uncovered InAs(110), band of the antisymmetric Si-C stretch of CH3 bonded to Si (mixed with the rock of CH3 bonded to Si; one mode per cell) at the reacting site after the step SiMe3(NMe2) → SiMe3* + NMe2*, cell area 1.6 nm²
functional: DFT (PBEsol)
remark: not checked against measurements; the product may have lower forms
infrared intensity (per cell, field normal to the surface): 0.2 km/mol

otherwise H-passivated (110) surface of Si, band of the twist of SiH2 bonded to Ge and Si (mixed with the rock of SiH3 bonded to Si; one mode per cell) at the reacting site after the step Si2H6(g) → Si2H5* + H* (at two bonded surface atoms (bare Si and bare Ge)), cell area 1.3 nm²
functional: r2SCAN+rVV10
remark: the product may have lower forms
share of the named motion in the band: 74 %